{"formula": "tetragonal Ir4CoPtNi2", "sg": "P-4m2", "case": "1 + 1 superlattice", "xc": "DFT-r2SCAN", "average DOS within approximately ±0.4 eV of the Fermi level [states/eV per atom]": 1.175}
{"formula": "rhombohedral HfTiC", "sg": "R3m", "case": "1 + 1 superlattice", "xc": "DFT (LDA)", "average DOS within approximately ±0.4 eV of the Fermi level [states/eV per atom]": 0.478}
{"formula": "monoclinic MoNi3Cu2Pd2", "sg": "Pm", "case": "2 + 2 superlattice", "xc": "HISS", "average DOS within approximately ±0.4 eV of the Fermi level [states/eV per atom]": 0.472}
{"formula": "monoclinic ZrSnS4", "sg": "C2/m", "xc": "rev-vdW-DF2", "average DOS within approximately ±0.4 eV of the Fermi level [states/eV per atom]": 0.167}
{"formula": "trigonal Mg4NiPdAl2", "sg": "P-3m1", "case": "2 + 2 superlattice", "xc": "DFT-HSE06", "remark": "doubtful: the k-mesh, or the interpolation on it, may be too coarse", "average DOS within approximately ±0.4 eV of the Fermi level [states/eV per atom]": 0.267}
{"formula": "ZrScCu4Ag6", "sg": "Pmm2", "case": "1 + 1 superlattice", "xc": "DFT-r2SCAN", "average DOS within approximately ±0.4 eV of the Fermi level [states/eV per atom]": 0.480}
{"formula": "monoclinic HfTiNb4", "sg": "C2/m", "case": "2 + 2 superlattice", "xc": "r2SCAN+SOC", "average DOS within approximately ±0.4 eV of the Fermi level [states/eV per atom]": 1.392}
{"formula": "Cr2P", "sg": "Fm-3m", "xc": "PBEsol+SOC", "average DOS within approximately ±0.4 eV of the Fermi level [states/eV per atom]": 1.212, "largest atomic spin magnetic moment [μB]": 1.620, "largest single-atom μ_orb (magnitude) [μB]": 0.008}
{"formula": "Rh2AlGa", "sg": "R-3m", "case": "2 + 2 superlattice", "xc": "DFT-r2SCAN", "average DOS within approximately ±0.4 eV of the Fermi level [states/eV per atom]": 0.378}
{"formula": "orthorhombic Gd4BiSbO4", "sg": "Pmmn", "case": "2 + 2 superlattice", "xc": "SOGGA", "average DOS within approximately ±0.4 eV of the Fermi level [states/eV per atom]": 0.137, "electron spin polarization in an energy window around E_F [%]": -9.04, "largest atomic spin magnetic moment [μB]": 6.771}
{"formula": "hexagonal DyH3", "sg": "P63/mmc", "xc": "DFT-PBEsol", "average DOS within approximately ±0.4 eV of the Fermi level [states/eV per atom]": 1.266, "electron spin polarization in an energy window around E_F [%]": -96.43, "largest atomic spin magnetic moment [μB]": 4.802}
{"formula": "tetragonal Sc2HfTl", "sg": "P4/mmm", "xc": "HISS", "average DOS within approximately ±0.4 eV of the Fermi level [states/eV per atom]": 0.750}